Simulation summary

r²SCAN predicts that BaSr2F8 (space group Immm) has a Ba-5d N(EF) per eV per Ba atom of 0.022, a Sr-4d N(EF) per eV per Sr atom of 0.025 and a F-2p N(EF) per eV per F atom of 0.85.